Formula; Symmetry; Functional; Result
hexagonal Y2NiSb2; P63/mmc, hexagonal; r2SCAN; "mean Bader basin volume (Y) 16.4 Å³; mean Bader basin volume (Ni) 17.5 Å³; mean Bader basin volume (Sb) 36.0 Å³"
monoclinic SnI3Cl; P21, monoclinic; r2SCAN+rVV10; "electrons per atom (filled shells, Sn 5s) 1.2; band centre from the valence band top (filled shells, Sn 5s) -7.91 eV; electrons per atom (filled shells, Sn 5p) 2.0; electrons per atom (filled shells, I 5p) 5.2; band centre from the valence band top (filled shells, I 5p) -1.35 eV; electrons per atom (filled shells, Cl 3p) 5.4"
tetragonal Ba2Pt3AuZn4; P-4m2, tetragonal; r2SCAN; resistivity times mean free path along worst axis 40.8 ×10⁻¹⁶ Ω m²
orthorhombic CaRhGe2; Cmcm, orthorhombic; r2SCAN; "interband ε2 (3 eV) 9.9; interband ε2 (5 eV) 8.6"
monoclinic CsPuSnTe3; P21/m, monoclinic; r2SCAN+rVV10 shifted to the HSE06 gap; "refractive index at long wavelengths 2.75; electronic permittivity 7.55; refractive index at 589 nm 3.34; birefringence at long wavelengths 0.513; birefringence at 589 nm 1.376; onset of direct absorption at 1 per μm 1.58 eV"
monoclinic Ba4YPt3O12; C2/m, monoclinic; r2SCAN; "shear modulus 39.9 GPa; Young's modulus 107 GPa; Poisson ratio 0.34; density 7.78 g/cm³; hydrostatic bulk modulus 108 GPa; universal anisotropy index 0.80"
trigonal Cd2GeCl6; P-31m, trigonal; r2SCAN+rVV10; "mean Bader basin volume (Cd) 15.8 Å³; mean Bader basin volume (Ge) 16.4 Å³; mean Bader basin volume (Cl) 29.3 Å³"
tetragonal CoMn2O4; I41/amd, tetragonal; r2SCAN+U; "elastic constant (C11) 297 GPa; elastic constant (C12) 90.0 GPa; elastic constant (C13) 114 GPa; elastic constant (C33) 187 GPa; elastic constant (C44) 65.3 GPa; elastic constant (C66) 34.2 GPa"
Sc4AuIn3; P4/mmm; r2SCAN; bulk modulus 77 GPa
orthorhombic AgGaSeS; I212121, orthorhombic; r2SCAN; bulk modulus 61 GPa
MgRh2ZnGa2; P-3m1; r2SCAN; "interband ε2 (3 eV) 9.4; interband ε2 (5 eV) 9.9"
Ca5Cu2In; I4/mcm; r2SCAN; "field gradient Vzz (Cu) -2.41 ×10²¹ V/m²; field gradient's asymmetry (Cu) 0.46; quadrupole coupling size (Cu) 12.8 MHz; highest NQR line (Cu) 6.65 MHz; field gradient Vzz (In) 1.21 ×10²¹ V/m²; field gradient's asymmetry (In) 0.00"
trigonal LiTlNpI6; P-31c, trigonal; r2SCAN+U; "electrons per atom (filled shells, I 5p) 5.3; band centre from the valence band top (filled shells, I 5p) -1.43 eV"
monoclinic InCr5Se8; C2/m, monoclinic; r2SCAN; "field gradient Vzz (In) -3.18 ×10²¹ V/m²; field gradient's asymmetry (In) 0.96; quadrupole coupling size (In) 59.5 MHz; highest NQR line (In) 9.12 MHz"
triclinic C26H22Br2N2O2; P-1, triclinic; HSE06; "calculated least direct gap 2.84 eV; calculated band gap with spin-orbit coupling 2.75 eV"
BaAgAuZn2; Imm2; r2SCAN; "colour CIELAB (L*) 84; colour CIELAB (a*) 3; colour CIELAB (b*) 2; colour CIELAB (C*) 4"